Computed values

formula & symmetry & case & functional & remark & result & experiment \\
\hline
Al4N3P & P3m1, #156 & at 9 GPa & OFR2 & - & mean density of states in a window of roughly ±0.2 eV centred on E_F 0.053 states/eV per atom & - \\
PtGe3Se4Te4 & Cm & - & rVV10 & - & theoretical density 6.604 g/cm3; ⟨d_NN⟩ 2.672 Å; length of lattice vector a 11.37 Å; lattice parameter b 7.940 Å; c-axis lattice parameter 8.798 Å; angle β between the conventional lattice vectors a and c 128.3 deg & - \\
CuAlSe2 & P42/m & - & r²SCAN & without LO-TO splitting & top zone-centre optical mode 434 cm^-1 & - \\
Na3RbAg2Bi2 & Pm & - & GGA-PBEsol & - & formation energy -0.24 eV per atom & - \\
TiO2 & Pmn2_1, #31 & on the lattice of HfO2 & RS-DDH & - & calculated minimum vertical band gap 3.459 eV & unstrained TiO2 (anatase, I41/amd): smallest direct gap 3.5 eV \\
RbKZn2As2 & P-3m1, #164 & - & DFT-LDA & - & calculated E_g 0.22 eV & - \\
CsRb2Ir3S6 & Cm, #8 & +2% biaxial strain in the (001) plane, other dimensions held & r²SCAN & - & calculated E_g 1.50 eV & - \\
SnVS3Se & P3m1, #156 & on the lattice of SnTaS3Se & HSE & - & net magnetic moment μ 0.17 μ_B/atom & - \\